{"formula": "CsRb3TlBr5", "sg": "P1", "xc": "PBEsol", "density [g/cm³]": 4.086, "mean distance to the nearest neighbour [Å]": 3.337, "lattice constant a [Å]": 6.880, "lattice constant b [Å]": 8.388, "lattice constant c [Å]": 8.394, "mean distance from Cs to its 6 nearest neighbours [Å]": 3.507}
{"formula": "Al4RhTi", "sg": "Cmmm, #65", "xc": "r2SCAN", "density [g/cm³]": 3.903, "mean distance to the nearest neighbour [Å]": 2.606, "lattice constant a [Å]": 5.533, "lattice constant b [Å]": 9.054, "lattice constant c [Å]": 4.394, "mean distance from the Rh site to its 10 nearest neighbours [Å]": 2.642}
{"formula": "Ti3VSi2", "sg": "Cmmm", "xc": "r2SCAN", "density [g/cm³]": 4.749, "mean distance to the nearest neighbour [Å]": 2.632, "lattice constant a [Å]": 3.945, "lattice constant b [Å]": 12.51, "lattice constant c [Å]": 3.552, "mean distance from the V site to its 12 nearest neighbours [Å]": 2.730}
{"formula": "RuPtCoNi5", "sg": "P4/mmm", "xc": "r2SCAN", "density [g/cm³]": 11.41, "mean distance to the nearest neighbour [Å]": 2.538, "lattice constant a [Å]": 3.603, "lattice constant c [Å]": 7.272, "mean distance from the Ru site to its 12 nearest neighbours [Å]": 2.539}
{"formula": "S5Sr4Zn", "sg": "I4/mmm, #139", "xc": "r2SCAN", "density [g/cm³]": 3.726, "mean distance to the nearest neighbour [Å]": 2.777, "lattice constant a [Å]": 4.213, "lattice constant c [Å]": 28.93, "mean distance from the Zn site to its 6 nearest neighbours [Å]": 2.839}
{"formula": "Ag2Al2SSe3", "sg": "C2, #5", "xc": "HSE06", "density [g/cm³]": 4.680, "mean distance to the nearest neighbour [Å]": 2.393, "lattice constant a [Å]": 12.26, "lattice constant b [Å]": 5.981, "lattice constant c [Å]": 5.907, "β of the conventional cell [°]": 118.1}
{"formula": "Nb3Si8Ti", "sg": "Cm, #8", "xc": "r2SCAN", "density [g/cm³]": 5.153, "mean distance to the nearest neighbour [Å]": 2.501, "lattice constant a [Å]": 7.090, "lattice constant b [Å]": 7.143, "lattice constant c [Å]": 7.237, "β of the conventional cell [°]": 104.2}
{"formula": "Br6CsNb", "sg": "R-3m, #166", "xc": "r2SCAN", "density [g/cm³]": 3.768, "mean distance to the nearest neighbour [Å]": 2.728, "lattice constant a [Å]": 7.344, "lattice constant c [Å]": 19.96, "mean distance from the Br site to its first shell of neighbours [Å]": 2.529}